GaAlZnSe4 [I-4] was studied in MACE-MPA-0 (machine-learned potential), where its bulk modulus K equals 42 GPa.

Within PBEsol, Al4ZnMgS8 [F-43m] is found to have a bulk modulus K of 89 GPa.

Within PBE, Pb4TeS3 [Pm-3m] is found to have a bulk modulus K of 47 GPa.

PdS [P4_2/mmc] was studied in PBEsol, where its bulk modulus K equals 116 GPa.